According to PBEsol, NbTa2CN2(11-20) in P3m1 (film 8.9 angstroms in thickness) has a workfunction of 4.39 eV.

According to HSE06, GaAgSc2(110) in P4/mmm (film 9.3 angstroms in thickness) has a workfunction of 3.79 eV.

At the PBEsol level, RuMo4Nb5(110) in P4/mmm (film 4.5 angstroms in thickness) shows a workfunction of 4.49 eV.

At the r2SCAN level, Pd4As(001) in P-42_1c (film 5.7 angstroms in thickness) shows a workfunction of 4.62 eV.